With HSE06, we obtain for a neutral missing Si atom (VSi) (site 2 of 3) in Zr2Pt3PdSi4 (P-4m2, tetragonal) (40-atom cell) a DOS within ~0.4 eV of EF of 0.338 states/eV per atom. With BEEF-vdW, we obtain for Au3Ag2In3 (P6_3/mcm, hexagonal) a DOS within ~0.4 eV of EF of 0.287 states/eV per atom. Calculations on a neutral H interstitial in SrW4O12 (Im-3m) (34-atom cell) with MVS (remark: doubtful: the cell's symmetry or starting geometry may have kept it from a lower structure) yield a DOS within ~0.4 eV of EF of 0.208 states/eV per atom. With HSE06, we obtain for Ni-site Mn (MnNi) in Ti3NiGe2Si2 (Pm, monoclinic) (1 in 4) a DOS within ~0.4 eV of EF of 0.365 states/eV per atom, a spin polarisation of the electronic states near the Fermi level of 1.00 %, a total spin magnetic moment of the cell of 3.296 μB and a highest spin moment of any atom of 3.894 μB. Calculations on O substituting for N in LaVN2 (P31) (1 in 18) with GGA-PBEsol yield a DOS within ~0.4 eV of EF of 0.638 states/eV per atom. With GGA-PBEsol, we obtain for a neutral missing Y atom (VY) in La3Y2ScTe6 (C2/m, monoclinic) (36-atom cell) a DOS within ~0.4 eV of EF of 0.622 states/eV per atom. Calculations on a neutral missing Mo atom (VMo) in Ta2WMoN4 (P2/m, monoclinic) (32-atom cell) with LDA yield a DOS within ~0.4 eV of EF of 0.334 states/eV per atom. Calculations on In-site Ru (RuIn) in fluorite-type AuIn2 (25% Ru) with GGA-PBEsol yield a DOS within ~0.4 eV of EF of 0.709 states/eV per atom.